Calculated properties

We ran PBEsol on CdHgSSe [I-4m2] and found that its energy relative to the Pmm2 ordering is -1.028 meV atom⁻¹.
We ran LDA on Y8Pd [P-62m] (-1.6% biaxial strain in the (0001) plane) and found that its calculated bandgap is 0.00 eV.
When LiZn2ScO4 [I-4] is calculated with HSE06, the calculated bandgap is 4.51 eV.
We ran LDA on K2Ag [P6/mmm] and found that its E_f is 0.23 eV/atom.
We ran PBEsol+DMFT on Pt4Ni5 [I4/mmm] (+0.8% biaxial strain in the (001) plane) and found that its largest long-lived d-shell local moment in the paramagnetic state is 0.366 μB, its largest instantaneous d-electron local moment is 1.062 μB and its quasiparticle mass enhancement 1/Z is 1.768.
We ran PBEsol on VO [F-43m] (remark: not the ground state) and found that its magnetic moment per atom is 0.90 μB per atom.
When BaLaFe2O5 [P4/mmm] is calculated with r2SCAN (remark: doubtful), the E_f is -2.55 eV/atom.
We ran LDA on MoCo5 [Cmmm] and found that its magnetic moment per atom is 0.48 μB per atom.